Simulation summary

1. cyclo[CH2CH2CH2CHCH] adsorbed on Rh(211): rev-vdW-DF2 (remark: this method missed its lab check on binding energies) harmonic free energy of adsorption at 10 Pa (200 °C) -0.59 eV, harmonic free energy of adsorption at 10 Pa (300 °C) -0.33 eV, harmonic free energy of adsorption at 10 Pa (400 °C) -0.06 eV
2. OH on Cu(111): RPBE//rev-vdW-DF2 (remark: the same calculation in rev-vdW-DF2 missed its lab check) formation energy (against H2O(g) and H2(g)) 0.44 eV
3. α-cristobalite SiO<sub>2</sub>(101) with 4.9 single Si-OH groups per nm², reaction O-Sn(NMe2)3* + H2O + H2O → O-Sn(NMe2)2(OH)* + HNMe2 + H2O (co-reactant's ligand exchange; following O-H* + Sn(NMe2)4 → O-Sn(NMe2)3* + HNMe2; the grafted Sn is bonded to one O of the surface), surface cell area 1.63 nm²: HSE06-D3(BJ)//r2SCAN+rVV10 (remark: not checked against measurements) co-adsorption energy of both molecules before reaction (negative if bound) -1.19 eV, reaction energy (from the separated reactants to the separated products) -0.15 eV, reaction energy (from the separated reactants to the separated products, at the best site found) -0.24 eV, reaction energy (from the separated reactants to the adsorbed products, before desorption) -1.44 eV, desorption energy of both gaseous products 1.29 eV
4. reaction Ir(C<sub>2</sub>H<sub>5</sub>)F<sub>5</sub>* + H* → IrF<sub>5</sub>* + C<sub>2</sub>H<sub>6</sub>* on the Al/Ir-terminated IrAl(110) surface: RPBE//rev-vdW-DF2 (remark: only an estimate, as no saddle converged) activation barrier from the separately adsorbed reactants 1.54 eV